DFT results

| Compound | Space group | Case | Theory | Remark | Result | measured |
|---|---|---|---|---|---|---|
| ZnWO<sub>3</sub> | R-3c | - | MACE-MPA-0 (machine-learned potential) | doubtful: it relaxed to a cell whose proportions differ from the given one's by over 8% | lowest Γ-point phonon frequency excluding acoustic modes (imaginary reported as negative) -72.64 cm⁻¹ | - |
| Sn<sub>2</sub>SSe | - | ultrathin sheet, with the lattice vectors of Pb<sub>2</sub>SSe | HSE03 | doubtful: the k-points may have missed a band edge, or a crossing of bands | computed band gap 1.39 eV | - |
| TiNbN<sub>2</sub> | C2/m | uniaxially strained by -1.5% along [010] | GGA-PBEsol | - | mean atomic volume 9.8 Å³ per atom | - |
| MoFe<sub>2</sub>Al | I4/mmm | -3% biaxial strain parallel to (001) | GGA-PBE | - | mean atomic volume 12.3 Å³ per atom | - |
| Si3CGe2 | P3m1 | at 4 GPa | GGA-PBE | - | computed band gap 0.00 eV | - |
| ZrMoSe4 | P-6m2 | - | LDA | - | formation enthalpy -0.89 eV per atom | - |
| Si<sub>2</sub>CGe | R3m | - | optB86b-vdW | - | mean atomic volume 15.2 Å³ per atom | - |
| K<sub>2</sub>Na<sub>2</sub>OI<sub>2</sub> | I4/mmm | - | HSE06@PBE | - | computed band gap 2.99 eV | - |
| ZnSnO3 | R3c | -3.6% biaxial strain in the (0001) plane | GGA-PBE | - | computed minimum vertical band gap 1.146 eV | unstrained ZnSnO3 (R3c): band gap 3.4 eV |
| Ta<sub>3</sub>CN<sub>2</sub> | Amm2 | - | MS2 | doubtful: the average over energy may be far from the value at the Fermi level itself, and can even change the other way | density of electronic states g(E) within roughly 0.2 eV on either side of the Fermi level 0.219 states/eV per atom | - |
| CoZnO<sub>2</sub> | R-3m | R-3m starting geometry | GGA-PBEsol | - | formation enthalpy -0.94 eV per atom | - |
| Fe<sub>2</sub>PCl | - | ultrathin sheet | GGA-PBEsol | doubtful | work function 5.42 eV | - |
| Y2AlSi2 | Immm | +0.75% biaxial strain in the (001) plane | r²SCAN | - | density of electronic states g(E) within roughly 0.2 eV on either side of the Fermi level 0.448 states/eV per atom; ΔE vs. the undeformed cell 1.256 meV/atom; average of the two in-plane principal stresses (tension taken as positive) 1.328 GPa | - |
| Cu<sub>3</sub>TaAs<sub>2</sub>I<sub>2</sub> | Cmm2 | +1.5% biaxial strain parallel to (010) | PET-MAD-S 1.6 (machine-learned potential) | - | ΔE vs. the undeformed cell 2.194 meV/atom; average of the two in-plane principal stresses (tension taken as positive) 0.890 GPa | - |
| Li<sub>3</sub>N (lithium nitride) | P6/mmm | - | HSE06@PBE | - | computed minimum vertical band gap 2.303 eV | - |
| MgZnTe<sub>2</sub> | P3m1 | -1.2% biaxial strain parallel to (0001) | GLLB-SC | - | CBM effective mass 0.15 mₑ | - |
| Ba<sub>2</sub>Hg<sub>3</sub>As<sub>2</sub>O<sub>2</sub> | I4/mmm | - | GGA-PBEsol | doubtful | density of electronic states g(E) within roughly 0.2 eV on either side of the Fermi level 0.109 states/eV per atom | - |
| VSnS<sub>4</sub> | P3m1 | -0.5% biaxial strain parallel to (0001) | PBE+D3(BJ) | - | lattice parameter a 3.453 Å; unit-cell parameter c 11.45 Å; crystallographic density D<sub>x</sub> 4.182 g/cc; average nearest-neighbor distance ⟨d<sub>NN</sub>⟩ 2.464 Å; shortest V nearest-neighbour distance 2.400 Å; maximum distance from V to its first-shell neighbors 2.406 Å | - |
| SiGe | P3m1 | - | r²SCAN | - | incompressibility 85 GPa | - |
| TiPtSi | F-43m | uniaxially strained by -0.5% along [001] | B3LYP | - | computed band gap 2.06 eV | - |
| Ba<sub>2</sub>ZrTiO<sub>6</sub> | P4/mmm | +1% biaxial strain parallel to (110) | GGA-PBE | - | lattice parameter a 4.161 Å; unit-cell parameter c 8.317 Å; crystallographic density D<sub>x</sub> 5.878 g/cc; average nearest-neighbor distance ⟨d<sub>NN</sub>⟩ 2.210 Å; shortest Zr nearest-neighbour distance 2.081 Å; maximum distance from Zr to its first-shell neighbors 2.178 Å | - |
| Al<sub>2</sub>PAs | R3m | - | GGA-PBE | - | incompressibility 75 GPa | - |
| La2ScAlO6 | P4/mmm | at 10 GPa | GW (G₀W₀@PBE) | - | computed minimum vertical band gap 4.233 eV | - |
| BiSbS<sub>3</sub> | C2/m | - | PBE+D3 | doubtful: it includes the strain energy of another functional's geometry | formation enthalpy -0.32 eV per atom | - |
| ZnGaPS | R3m | -1% biaxial strain in the (0001) plane | GGA-PBEsol | - | mean atomic volume 19.4 Å³ per atom | - |
| PbMg2SeTe2 | Imm2 | -1% uniaxial strain along [010] | SCAN | - | mean atomic volume 35.0 Å³ per atom | - |
| Hf<sub>5</sub>MoC<sub>4</sub> | P-3m1 | - | GGA-PBEsol | doubtful: the k-mesh, or the interpolation on it, may be too coarse | density of electronic states g(E) within roughly 0.2 eV on either side of the Fermi level 0.384 states/eV per atom | - |
| BaCaTi<sub>2</sub>O<sub>6</sub> | P4/mmm | under an applied pressure of 8 GPa | HSE | - | computed minimum vertical band gap 3.670 eV | - |
| LaInOTe | R3m | - | MACE-MPA-0 (machine-learned potential) | - | lowest Γ-point phonon frequency excluding acoustic modes (imaginary reported as negative) 48.88 cm⁻¹ | - |
| Nb<sub>4</sub>AsP<sub>3</sub> | C2 | +2.4% biaxial strain parallel to (001) | r²SCAN | - | maximum distance from Nb to its first-shell neighbors 2.645 Å; (001) out-of-plane strain -1.003 % | - |
| W<sub>7</sub>Nb | C2/m | - | RPBE | - | mean atomic volume 16.4 Å³ per atom | - |
| WP<sub>2</sub> (tungsten diphosphide) | Pa-3 | - | PET-OMAD-S (machine-learned potential) | - | formation enthalpy 0.36 eV per atom | - |